Simulation summary

Q: What does r2SCAN+U give for MnCr(PO4)2 [P2_1/m]?
A: The bulk modulus is 75 GPa.

Q: What does r2SCAN+U give for CsO3 [P2_1/c]?
A: The calculated Kane energy of the transition across the least direct gap is 0.00 eV, the calculated height of the onset of absorption above the band gap is 0.11 eV, the birefringence at 589 nm is 0.559 and the refractive index at 589 nm is 1.81.

Q: What does DFT-r2SCAN give for the (150) surface of Ca2GaN [Cmcm]?
A: The work function is 2.93 eV.

Task: estimate the r2SCAN+rVV10 result for the (010) CaPdIn4 surface [Cmcm].
Answer: work function 4.18 eV

Task: estimate the DFT-r2SCAN result for the (131) surface of Mo3N2 [C2/m].
Answer: work function 4.10 eV

Q: What does DFT-HSE06 give for Ca5Bi3O [Cmcm]?
A: The formation energy is -1.33 eV/atom.

Q: What does DFT-r2SCAN give for CeAuAl4Ge2 [R-3m]?
A: The volume is 20.5 Å³/atom.

Task: estimate the DFT-r2SCAN result for SmNbB4 [Cmmm].
Answer: volume 11.4 Å³/atom